We ran optB88-vdW//rev-vdW-DF2 on the reaction MoO2Cl2* → MoOCl2* + O* on Mo(111) (remark: this method puts whole depositions too far uphill) and found that its ΔE_rxn (species adsorbed separately) is -0.18 eV.
We ran optB88-vdW//rev-vdW-DF2 on the loss of one H atom from adsorbed CH4 to the Ru(0001) surface, leaving CH3* and H*, at a CH precoverage of 13.8 per nm² (surface cell area 1.02 nm²) (remark: not checked against measurements) and found that its ΔE_rxn (species adsorbed separately) is 1.78 eV.
We ran ωB97M-V//r2SCAN+rVV10 on the reaction Ru(tmm)(CO)3 → Ru(tmm)(CO)2* + CO (Ru(tmm)(CO)3 = tricarbonyl(trimethylenemethane)ruthenium) at a full inhibitor layer of benzotriazole (bound by benzotriazole + OH* → C6H4N3* + H2O; 2.1 per nm²) on amorphous SiO2 surface with an OH density of 4.1 nm⁻² (1.45 nm² supercell) (remark: not checked against measurements; one patch of a glass that a learned potential made; the slab has a lower form) and found that its ΔE_rxn (separated reactants → adsorbed products) is 0.70 eV and its ΔE_rxn (separated reactants → separated products) is 0.94 eV.